According to PET-MAD-S 1.6 (machine-learned potential), the (100) surface of PdAg3 (space group Pnnm) (7.5 Å film) has an E<sub>surf</sub> of 1.1 J/m2.
At the r2SCAN level, Sc<sub>2</sub>Ni<sub>2</sub>Sn(100) (space group P4/mbm) (7.0 Å thin film) (remark: doubtful: it includes the strain energy of another functional's geometry) shows an E<sub>surf</sub> of 1.6 J/m2.
At the PET-MAD-S 1.6 (machine-learned potential) level, TaW(010) (space group Cmm2) (4.6 Å thin film) shows an E<sub>surf</sub> of 3.0 J/m2.
At the SCAN level, the (100) surface of Al3Sb2P (space group Cmc21) (12.5 Å film) (remark: doubtful: it includes the strain energy of another functional's geometry) shows an E<sub>surf</sub> of 0.7 J/m2.
According to PET-OMat-S (machine-learned potential), WGeSi(110) (space group I4mm) (9.2 Å thin film) has an E<sub>surf</sub> of 1.7 J/m2.
At the WC level, Ni<sub>2</sub>GeSi(010) (space group P2<sub>1</sub>/m) (5.1 Å thin film) (remark: doubtful: it includes the strain energy of another functional's geometry) shows an E<sub>surf</sub> of 1.9 J/m2.
According to r2SCAN, MgCdSe<sub>2</sub>(11-20) (space group R3m) (6.5 Å thin film) has an E<sub>surf</sub> of 0.5 J/m2.
At the WC level, YAl<sub>2</sub>Si<sub>2</sub>(11-20) (space group P-3m1) (4.2 Å thin film) (remark: doubtful: it includes the strain energy of another functional's geometry) shows an E<sub>surf</sub> of 1.2 J/m2.
According to SevenNet-l3i5 (machine-learned potential), the (001) surface of Ta3Ge4Si2 (space group C222) (20.0 Å film) has an E<sub>surf</sub> of 1.3 J/m2.
According to LDA, CoNiIn<sub>2</sub>(110) (space group P4/mmm) (4.3 Å thin film) has an E<sub>surf</sub> of 1.3 J/m2.
At the PBE level, the (11-20) surface of NaHFCl (space group R3m) (4.1 Å film) shows an E<sub>surf</sub> of 0.1 J/m2.
According to PBEsol, the (001) surface of InSb (space group Pa-3) (11.9 Å film) has an E<sub>surf</sub> of 0.4 J/m2.
According to PBEsol, FeRu(001) (space group Fd-3m) (7.3 Å thin film) (remark: not the ground state) has an E<sub>surf</sub> of 3.0 J/m2.
At the PBE level, Cu<sub>5</sub>Al(100) (space group C2/m) (19.0 Å thin film) shows an E<sub>surf</sub> of 1.4 J/m2.
At the r2SCAN+rVV10 level, LaPtGe(110) (space group I4<sub>1</sub>md) (6.1 Å thin film) (remark: doubtful: it includes the strain energy of another functional's geometry) shows an E<sub>surf</sub> of 1.3 J/m2.
At the rSCAN level, the (11-20) surface of Ge2SiC (space group R3m) (7.1 Å film) (remark: doubtful: it includes the strain energy of another functional's geometry) shows an E<sub>surf</sub> of 1.0 J/m2.
According to RPBE, monoclinic HfO<sub>2</sub>(001) (space group P2<sub>1</sub>/c) (5.2 Å thin film) (remark: doubtful: it includes the strain energy of another functional's geometry) has an E<sub>surf</sub> of 1.0 J/m2.
According to PBEsol, MgPb<sub>2</sub>(11-20) (space group P-6m2) (6.9 Å thin film) has an E<sub>surf</sub> of 0.4 J/m2.
At the PBE level, LaNi<sub>2</sub>SnSi(100) (space group I4mm) (6.4 Å thin film) shows an E<sub>surf</sub> of 1.2 J/m2.
At the SevenNet-0 (machine-learned potential) level, the (010) surface of Ta2O5 (space group Pmmn) (6.6 Å film) shows an E<sub>surf</sub> of 0.6 J/m2.
According to LDA, Ga<sub>3</sub>AsSb<sub>2</sub>(100) (space group I-4m2) (4.2 Å thin film) (remark: doubtful: it includes the strain energy of another functional's geometry) has an E<sub>surf</sub> of 0.6 J/m2.
According to revPBE+D3(BJ), the (010) surface of MgZnO2 (space group Pmmn) (6.4 Å film) (remark: doubtful: it includes the strain energy of another functional's geometry) has an E<sub>surf</sub> of 1.5 J/m2.
At the PBE level, the (111) surface of delta-TiH2 (space group Fm-3m) (23.0 Å film) shows an E<sub>surf</sub> of 1.3 J/m2.
According to MACE-MPA-0 (machine-learned potential), In<sub>2</sub>Al<sub>3</sub>AsSb<sub>4</sub>(11-20) (space group R3m) (8.9 Å thin film) has an E<sub>surf</sub> of 0.4 J/m2.